DFT results

ScSb3Te6 (R-3m); r2SCAN+rVV10; valence-band separation Ev1 − Ev2 0.15 eV
Tl3Er2SbS6 (C2/m); r2SCAN+rVV10; valence-band separation Ev1 − Ev2 0.54 eV
C15H10BrFO (P-1); r2SCAN+rVV10; valence-band separation Ev1 − Ev2 0.07 eV
Sr3InAlO6 (R-3c); DFT-r2SCAN; valence-band separation Ev1 − Ev2 0.00 eV
BaHgGeSe4 (Ama2); r2SCAN+rVV10; valence-band separation Ev1 − Ev2 0.02 eV
Bi7Ta3O18 (C2/m); DFT-r2SCAN; valence-band separation Ev1 − Ev2 0.08 eV
KNdW2O8 (C2/m); DFT-r2SCAN; valence-band separation Ev1 − Ev2 0.04 eV
B3N3H3F3 (R-3c); r2SCAN+rVV10; valence-band separation Ev1 − Ev2 0.00 eV
Ag2CdGeTe3Se (Cm); r2SCAN+rVV10; valence-band separation Ev1 − Ev2 0.01 eV
Na2Cu4S3 (C2/m); DFT-r2SCAN; valence-band separation Ev1 − Ev2 0.21 eV
C13H15BrF4N2 (Cc); r2SCAN+rVV10; valence-band separation Ev1 − Ev2 0.00 eV
SrHfWO6 (P-31c); DFT-r2SCAN; valence-band separation Ev1 − Ev2 0.00 eV
FrRbTeF6 (P3); DFT-r2SCAN; valence-band separation Ev1 − Ev2 1.86 eV
LiBaPO4 (P63); DFT-r2SCAN; valence-band separation Ev1 − Ev2 0.00 eV
wurtzite GaSb (P6_3mc); r2SCAN+rVV10; valence-band separation Ev1 − Ev2 0.00 eV
Li3Pm2DyTe6 (C2/m); r2SCAN+rVV10; valence-band separation Ev1 − Ev2 0.03 eV
Cs2AuVS4 (Fddd); r2SCAN+rVV10; valence-band separation Ev1 − Ev2 0.11 eV
Rb2TlZn2F7 (I4/mmm); DFT-r2SCAN; valence-band separation Ev1 − Ev2 0.55 eV
NaLiS (P4/nmm); DFT-r2SCAN; valence-band separation Ev1 − Ev2 0.00 eV
Rb3(B12H12)I (R-3m); DFT-r2SCAN; valence-band separation Ev1 − Ev2 0.00 eV
Hf2V2O8(SO4) (Cc); DFT-r2SCAN; valence-band separation Ev1 − Ev2 0.04 eV
K2Mg3S4 (P2/c); r2SCAN+rVV10; valence-band separation Ev1 − Ev2 0.00 eV
RbGe3TaO9 (P-6c2); DFT-r2SCAN; valence-band separation Ev1 − Ev2 0.01 eV
KAgSe (P6_3/mmc); r2SCAN+rVV10; valence-band separation Ev1 − Ev2 0.00 eV